Calculations on the (100) face of Be4CdTe5 (beryllium cadmium telluride) [I-4m2, No. 119] (d_slab = 4.1 Å) with DFT-HSE06 yield an average distance from each atom to its closest neighbor of 2.384 Å, a film thickness t from the outermost nuclear positions of 3.671 Å and a min. internuclear distance of 2.328 Å.
With LAK, we obtain for a neutral vacant Se site (VSe) (site 4 of 6) in Bi1 Sb5 Se6 Te3 [P1, No. 1] (relative to the pure elements, supercell of 30 atoms) (remark: doubtful: it includes the strain energy of another functional's geometry) a formation enthalpy of 1.13 eV.
With MACE-MPA-0+D3(BJ) (machine-learned potential), we obtain for the (101) face of LaAuO (lanthanum gold oxide) [P4/nmm, No. 129] (d_slab = 7.0 Å) a surface energy of 1.05 J/m².
Calculations on the (010) face of Nb-Pd compound Nb3Pd [Cmmm, No. 65] (d_slab = 6.6 Å) with DFT-PBEsol yield a surface energy of 2.42 J/m².
With PET-OMat-S (machine-learned potential), we obtain for Al substituting for Hg in BeHgS2 [P-4m2] (1 in 8) an energy of substitution of -1.70 eV.
Calculations on the (010) face of HfNb2P (hafnium niobium phosphide) [Cmcm, No. 63] (d_slab = 14.7 Å) with DFT-r2SCAN yield an average distance from each atom to its closest neighbor of 2.585 Å, a film thickness t from the outermost nuclear positions of 13.62 Å and a min. internuclear distance of 2.526 Å.
With DFT-r2SCAN, we obtain for the (10-10) surface of CrRh2 [P-62m] (6.1 Å film) (remark: doubtful) a work function Φ of 4.74 eV.
With DFT-PBEsol, we obtain for Al1 Nb1 O8 Sc1 Ta1 [Cm, No. 8] an effective mass of electrons of 1.16 mₑ.
With r2SCAN+SOC, we obtain for the (101) face of Zr-Au-In compound Zr3Au2In [P4/mmm, No. 123] (d_slab = 12.0 Å) a DOS near E_F (about ±0.2 eV) of 0.954 states/eV per atom.
Calculations on the (001) face of Ti-Nb compound TiNb [P4/nmm, No. 129] (d_slab = 19.3 Å) with DFT-PBEsol yield a surface energy of 1.70 J/m².
Calculations on SrZnBiH (strontium zinc bismuth hydride) [P3m1, No. 156] with DFT-r2SCAN yield a V/N of 22.5 Å3/atom.
Calculations on a Fe atom occupying a Bi lattice site (FeBi) in Ti4SnBiN2 (titanium tin bismuth nitride) [P-6m2, No. 187] (1 in every 4 substituted) with DFT-r2SCAN yield a DOS near E_F (about ±0.4 eV) of 0.617 states/eV per atom, a spin polarization P close to the Fermi level of -1.71 % and a highest spin moment of any atom of 3.072 μ_B.
With DFT-r2SCAN, we obtain for Ni substituting for Zn in TaZn2Al5 [C2/m] (12.5% Ni) a DOS near E_F (about ±0.4 eV) of 0.342 states/eV per atom.
When bulk CaI2 (P-3m1) is measured, the band gap is 6.0 eV. With HSE12, we obtain for a two-dimensional structure of CdI2-type calcium iodide [P-3m1, No. 164] (2 ML) a calculated band gap of 5.34 eV.
Calculations on ordered CsMgZn3As2.5P0.5 [Fmm2, No. 42] with SevenNet-l3i5 (machine-learned potential) yield a ΔH_f of -0.40 eV/atom.
Calculations on the (001) face of SrNi4P2 (strontium nickel phosphide) [P42/mnm, No. 136] (d_slab = 3.5 Å) with DFT-PBEsol yield a surface energy of 1.35 J/m².
Calculations on the (010) surface of CsRbHOCl [Cm] (12.9 Å film) with DFT-r2SCAN yield a conduction band minimum below the vacuum level of 0.99 eV.
Calculations on a slab model of the (010) surface of Nb-Mo-Ru compound Nb3Mo2Ru (thickness ≈ 14 Å, indexed as {110} in the underlying cubic cell, Co substituted for the outermost Ru) with DFT-r2SCAN (remark: doubtful) yield a highest spin moment of any atom of 1.438 μ_B.
With PET-OMat-S (machine-learned potential), we obtain for As4 B1 Ga4 Sb1 [R3m, No. 160] a minimum optical phonon frequency ω_min at the Γ point (imaginary modes negative) of 37.88 cm^-1.
Calculations on the (100) surface of LaIrSbO [P4/nmm] (8.4 Å film) with SevenNet-0 (machine-learned potential) yield a surface energy of 0.95 J/m².
With DFT-PBEsol, we obtain for a slab model of the (100) surface of LaRhSb2 (lanthanum rhodium antimonide) (≈13-Å-thick layer with the outermost La substituted by Lu, indices in the ordered crystal's lattice basis) a work function Φ of 4.19 eV.
Calculations on the (100) face of ordered Mg0.25Cd0.25Zn0.5O [I-4m2, No. 119] (d_slab = 11.1 Å) with DFT-HSE06 yield an ionisation energy of 5.21 eV.
Calculations on Mg12S10TeSe [C2] with optB88-vdW (remark: doubtful: it includes the strain energy of another functional's geometry) yield a ΔH_f of -1.57 eV/atom.
With DFT-PBEsol, we obtain for the Mg-Sc-Zn compound Mg2ScZn [P4mm, No. 99] a calculated band gap of 0.00 eV.